First-principles data

| Formula | Space group | Theory | Result | measured |
|---|---|---|---|---|
| Ca12Al8Sb15As | Pm | r2SCAN | mass density 4.14 g/cm3; energy above the convex hull of competing phases 5 meV/atom; cohesive energy of the solid 3.50 eV per atom | - |
| CuAg2PSe4 | Pmn2_1, no. 31 | r2SCAN | mass density 5.67 g/cm3; energy above the convex hull of competing phases 23 meV/atom; cohesive energy of the solid 3.05 eV per atom | - |
| Y4Ta16Bi4Sb5O4 | Cmmm | r2SCAN+rVV10 | mass density 12.18 g/cm3; cohesive energy of the solid 6.49 eV per atom; total DOS at the Fermi energy 0.547 per eV per atom | - |
| ilmenite-type zinc metatitanate | R-3, no. 148 | r2SCAN | mass density 5.20 g/cm3; energy above the convex hull of competing phases 9 meV/atom; cohesive energy of the solid 5.59 eV per atom | density = 5.16 g/cm³ |
| BeSiO3 | Ibam | r2SCAN | mass density 2.69 g/cm3; energy above the convex hull of competing phases 28 meV/atom; cohesive energy of the solid 6.38 eV per atom | - |
| AlGaO3 | R32, no. 155 | r2SCAN | mass density 5.30 g/cm3; energy above the convex hull of competing phases 20 meV/atom; cohesive energy of the solid 5.67 eV per atom | - |
| PtTa2Se2 | I4/mmm, no. 139 | r2SCAN+rVV10 | mass density 12.64 g/cm3; energy above the convex hull of competing phases 291 meV/atom; cohesive energy of the solid 6.20 eV per atom; total DOS at the Fermi energy 0.66 per eV per atom | - |
| MgSrOTe | P3m1, no. 156 | r2SCAN | mass density 4.28 g/cm3; cohesive energy of the solid 4.24 eV per atom | - |
| Cu2NiTiO4 | Pbcm | r2SCAN+U | mass density 5.52 g/cm3; energy above the convex hull of competing phases 5 meV/atom | Cu2NiTiO4 (CuFeO2 type, R-3m): density = 5.48 g/cm³ (X-ray density) |
| Ti2MnZnO6 | R3, no. 146 | r2SCAN+U | mass density 4.92 g/cm3; energy above the convex hull of competing phases 41 meV/atom | - |
| scandium aluminate | Pnma, no. 62 | r2SCAN | mass density 3.55 g/cm3; energy above the convex hull of competing phases 33 meV/atom; cohesive energy of the solid 6.78 eV per atom | ScAlO3 (perovskite, Pnma): density = 4.28 g/cm³ |
| AlGa2CaON3 | P6_3mc, no. 186 | r2SCAN | mass density 4.65 g/cm3; energy above the convex hull of competing phases 68 meV/atom; cohesive energy of the solid 5.03 eV per atom | - |
| aluminum orthoborate | P6_322, no. 182 | r2SCAN | mass density 3.53 g/cm3; energy above the convex hull of competing phases 102 meV/atom; cohesive energy of the solid 6.52 eV per atom | - |
| Cr2BaO4 | Pmmn, no. 59 | r2SCAN+U | mass density 5.37 g/cm3; energy above the convex hull of competing phases -64 meV/atom | Cr2BaO4 (orthorhombic): density = 4.9 g/cm³ |
| RhNiYLu | F-43m, no. 216 | r2SCAN | mass density 9.33 g/cm3; energy above the convex hull of competing phases 55 meV/atom; cohesive energy of the solid 5.25 eV per atom; total DOS at the Fermi energy 0.55 per eV per atom | - |
| In3Bi2Sb4S12Cl3 | C2/m, no. 12 | r2SCAN+rVV10 | mass density 5.25 g/cm3; energy above the convex hull of competing phases 20 meV/atom; cohesive energy of the solid 3.34 eV per atom | - |
| Ca4Al3CrSiBO14 | P1 | r2SCAN+U | mass density 3.19 g/cm3; energy above the convex hull of competing phases 42 meV/atom | - |
| wurtzite mercury selenide | P6_3mc, no. 186 | r2SCAN+D4 | mass density 7.94 g/cm3; total DOS at the Fermi energy 0.006 per eV per atom | HgSe (F-43m): density = 8.25 g/cm³ (300 K) |
| PtNiMg2Ca8 | P-4m2, no. 115 | r2SCAN | mass density 2.79 g/cm3; energy above the convex hull of competing phases 22 meV/atom; cohesive energy of the solid 2.78 eV per atom; total DOS at the Fermi energy 0.74 per eV per atom | - |
| potassium metavanadate | Pbcm, no. 57 | r2SCAN+rVV10 | mass density 3.02 g/cm3; energy above the convex hull of competing phases -21 meV/atom; cohesive energy of the solid 5.45 eV per atom | density = 2.9 g/cm³ (orthorhombic, directly measured) |
| HfTa3Ge4As3Se | P4mm | r2SCAN | mass density 10.46 g/cm3; energy above the convex hull of competing phases 54 meV/atom; cohesive energy of the solid 5.27 eV per atom; total DOS at the Fermi energy 0.23 per eV per atom | - |
| ullmannite-type IrSbSe | - | SCAN | mass density 11.00 g/cm3 | density = 11.04 g/cm³ (pyrite type, 298 K, ordered, X-ray density) |
| AlZn2CuPd2 | P4/mmm, no. 123 | r2SCAN | mass density 8.87 g/cm3; energy above the convex hull of competing phases 7 meV/atom; cohesive energy of the solid 3.64 eV per atom; total DOS at the Fermi energy 0.29 per eV per atom | - |
| Al2Ba3Si3 | R32, no. 155 | vdW-DF3-opt2 | mass density 3.75 g/cm3; energy above the convex hull of competing phases 123 meV/atom; total DOS at the Fermi energy 0.43 per eV per atom | - |
| Cu2LaO4 | C2/m, no. 12 | r2SCAN+U | mass density 5.91 g/cm3 | - |
| HgB2Se2 | P-3m1, no. 164 | r2SCAN+rVV10 | mass density 6.78 g/cm3; energy above the convex hull of competing phases 71 meV/atom; cohesive energy of the solid 3.91 eV per atom | - |
| SnTi3O7 | P-1, no. 2 | r2SCAN | mass density 4.68 g/cm3; energy above the convex hull of competing phases 33 meV/atom; cohesive energy of the solid 6.32 eV per atom | - |
| VTiZnLiN4 | I-4, no. 82 | r2SCAN | mass density 4.10 g/cm3; energy above the convex hull of competing phases 57 meV/atom; cohesive energy of the solid 4.97 eV per atom | - |
| Be2ZnTe3 | Cmc2_1, no. 36 | r2SCAN+rVV10 | mass density 5.34 g/cm3; energy above the convex hull of competing phases 10 meV/atom; cohesive energy of the solid 3.30 eV per atom | - |
| NiCo2Fe3Si2 | Amm2, no. 38 | r2SCAN | mass density 7.44 g/cm3; energy above the convex hull of competing phases 190 meV/atom; cohesive energy of the solid 4.87 eV per atom; total DOS at the Fermi energy 0.51 per eV per atom | - |
| Sc3O | P6_322, no. 182 | r2SCAN | mass density 3.52 g/cm3; energy above the convex hull of competing phases 33 meV/atom; total DOS at the Fermi energy 0.91 per eV per atom | - |
| half-Heusler lanthanum platinum bismuthide | - | r2SCAN | mass density 10.80 g/cm3; cohesive energy of the solid 5.13 eV per atom; total DOS at the Fermi energy 0.006 per eV per atom | - |